Within r2SCAN+rVV10, the TiN/o-Hf0.5Zr0.5O2/TiN stack in short circuit ((001)-oriented Pca2_1 film, N-terminated (111) electrodes) (8 cation planes thick, ordered alloy, rock-salt TiN strained to fit the film, abrupt single-domain model, polarization counted from cubic fluorite, with 1 O removed for each outermost cation at its top interface, polarized toward the top interface, at the interface that the polarization points toward) (remark: not checked against measurements; an electrode reconstructed; the film reconstructed here) is found to have an area-normalised count of contacts from film zirconium to electrode nitrogen of 11.4 per nm², a shortest distance from a film zirconium atom to an electrode nitrogen atom of 2.05 Å, a mean interfacial bond length between film Zr and electrode N of 2.20 Å, an area-normalised count of contacts from film hafnium to electrode nitrogen of 11.4 per nm², a shortest distance from a film hafnium atom to an electrode nitrogen atom of 2.05 Å and a mean interfacial bond length between film Hf and electrode N of 2.20 Å.
Within r2SCAN+rVV10, a (001)-oriented ferroelectric Hf0.5Zr0.5O2 film (Pca2_1) sandwiched between short-circuited ZrN(001) electrodes (8 cation planes thick, ordered alloy, rock-salt ZrN strained to fit the film, abrupt single-domain model, polarization counted from cubic fluorite, at the interface that the polarization points toward) (remark: not checked against measurements) is found to have an area-normalised count of contacts from film zirconium to electrode nitrogen of 3.8 per nm², a shortest distance from a film zirconium atom to an electrode nitrogen atom of 2.34 Å, a mean interfacial bond length between film Zr and electrode N of 2.50 Å, an areal number density of zirconium–zirconium contacts between film and electrode of 15.1 per nm², a min. Zr–Zr contact length, film to electrode of 3.17 Å and a Zr–Zr distance averaged over contacts spanning the film–electrode interface of 3.52 Å.